formula; space group; case; functional; remark; electron affinity (EA) [eV]
TlMgCsCl6 (11-20) surface; P312; t_film = 6.6 Å; HISS+SOC; -; 4.68
AlInBP3 (110) surface; Pmn2_1; t_film = 10.5 Å; LDA; -; 4.45
Pb2SO4F2 (001) surface; C2/c; t_film = 4.1 Å; LDA; -; 2.01
Hf3S2SeTe3; -; neutral Se vacancy in a sheet, 36-atom cell; HSE12; doubtful: the k-mesh, or the interpolation on it, may be too coarse; 4.33
TaSr2RbO5 (010) surface; Immm; t_film = 9.4 Å; r2SCAN+D3(BJ)-ATM; -; 3.03
CuMgP (110) surface; F-43m; t_film = 4.1 Å; GGA-PBEsol; -; 3.11
ZrTiSnS6; -; neutral Zr-on-Sn antisite in a sheet, 36-atom cell; HSE; -; 5.54
orthorhombic antiperovskite Ba3GeO (001) surface; -; t_film = 7.4 Å; GGA-PBEsol; -; 1.70
TiSiO4 (001) surface; P-42_1m; t_film = 17.1 Å; TASK; -; 2.48
BiCaLi (100) surface; Pnma; t_film = 7.7 Å; rMS-RPBEl; -; 2.72
MgCd2Zn2Se5; R3m; (11-20) surface, 8.3 Å film; LDA; -; 4.41
beta-OsP4 (001) surface; P-1; t_film = 18.7 Å; GGA-PBEsol; -; 4.78
AlGa3P2Sb2 (11-20) surface; R3m; t_film = 4.1 Å; BEEF-vdW; -; 3.85
AlIn3N2As2 (010) surface; Cm; t_film = 7.3 Å; r²SCAN; -; 4.51
Pb6S5Te (100) surface; C2/m; t_film = 10.4 Å; AM05; -; 3.12
MgSbSe2Br; -; thin film exposing the (110) face, about 11 Å thick, orientation given in the ordered crystal's axes, with chlorine in place of the outermost bromine; HISS+SOC; -; 3.96
Ga2MgTe4 (101) surface; I-42m; t_film = 10.7 Å; HSE; -; 3.94
ZnAcPO (100) surface; P4/nmm; t_film = 10.2 Å; mBEEF; -; 2.65
Pb3SSeTe (110) surface; C2/m; t_film = 12.4 Å; GGA-PBEsol; -; 3.80
CaAuSb; P63mc; (10-10) surface, 8.1 Å film; r²SCAN; -; 3.78
Al2In3NP4 (010) surface; Cm; t_film = 3.9 Å; GGA-PBEsol; -; 3.67
ZrS2Br2; -; neutral sulfur vacancy defect (VS) (site 2 of 2) in a sheet, 30 atoms/cell; r²SCAN; doubtful; 4.53
ZnCdSeTe (010) surface; Cc; t_film = 17.2 Å; r²SCAN; -; 3.97
GeSiO4 (001) surface; P-42_1m; t_film = 5.6 Å; revTPSS; -; 4.84